DFT results

O vacancy–N complex near the amorphous Al₂O₃/bixbyite In₂O₃(001) interface, in the amorphous Al₂O₃, 1.2 Å away from interface 1 / HISS (remark: one site in one model; a lower structure may be missing; the passivant doesn't stay bonded at the defect; includes a wider rearrangement of the stack; not checked against measurements) / N binding energy (relative to the isolated atom, positive means bound) with the electron chemical potential at the VBM of In₂O₃ (bixbyite) 7.62 eV
O vacancy with added N near the interface of SiO₂ on Si₀.₇₅Ge₀.₂₅(001) strained to Si, within Si₀.₇₅Ge₀.₂₅, 0.3 Å from interface no. 1 / HSE06 (remark: one site in one model; not checked against measurements) / energy released on binding a free N atom, with the defect in charge state 0 both before and after 5.59 eV / Eb vs. free N atom (EF = Ev + Eg/2 in Si₀.₇₅Ge₀.₂₅, > 0 if bound) 5.99 eV / Eb vs. free N atom (EF = Ec of Si₀.₇₅Ge₀.₂₅, > 0 if bound) 6.44 eV
an O vacancy with added N near the interface of monoclinic HfO2(001) on amorphous SiO2, 0.6 Å into the amorphous SiO2 from interface 1 / HSE06 (remark: one site in one model; the defect moves or rebonds away from this site; includes a wider rearrangement of the stack; not checked against measurements) / energy released on binding a free N atom, with the defect in charge state +1 both before and after 4.62 eV
N at a regular Si–Si bond near the interface of SiO₂ on Si₀.₅Ge₀.₅(001) held at the Si lattice constant by strain, within Si₀.₅Ge₀.₅, 1.6 Å from interface no. 1 / r2SCAN (remark: one site in one model; the defect moves or rebonds away from this site; not checked against measurements) / energy released on binding a free N atom, with the defect in charge state +1 both before and after 7.95 eV / E_bind(N) (relative to the isolated atom, εF at the VBM of Si₀.₅Ge₀.₅, positive if exothermic) 6.39 eV / Eb vs. free N atom (EF = Ev + Eg/2 in Si₀.₅Ge₀.₅, > 0 if bound) 6.18 eV
V_O with added N near the a-HfO₂/a-InGa₃Zn₂O₈ interface, in the amorphous InGa₃Zn₂O₈, 1.4 Å away from interface 1 / HSE06 (remark: one site in one model; includes a wider rearrangement of the stack; a lower state of another sort isn't counted; a lower structure may be missing; the passivant doesn't stay bonded at the defect; its depth differs with its charge; not checked against measurements) / Eb(N) at EF = EV of a-InGa₃Zn₂O₈ (vs. free N atom, Eb > 0 means bound) 9.98 eV / energy required to remove the N atom to a free atom, with the Fermi level at midgap of amorphous InGa₃Zn₂O₈ 5.69 eV